At the r²SCAN + spin-orbit coupling level, conduction electrons in strontium calcium nitride (SrCa2N2) (P-3m1) shows a thermoelectric power (TEP) at 900 K with doping of 1e+18 per cubic centimetre of -747 μV K⁻¹, a thermoelectric power (TEP) at 900 K with doping of 1e+19 per cubic centimetre of -550 μV K⁻¹, a thermoelectric power (TEP) at 900 K with doping of 1e+20 per cubic centimetre of -357 μV K⁻¹ and a thermoelectric power (TEP) at 900 K with doping of 1e+21 per cubic centimetre of -182 μV K⁻¹.